First-principles data

Ti2ZnSn (P4/mmm, #123), in the unit cell of Ti2ZnAl / DFT (r2SCAN) / room-temperature resistivity 23.8 μΩ-cm
SrNiSi2 (R-3m, #166) / DFT-PBEsol / room-temperature resistivity 14.9 μΩ-cm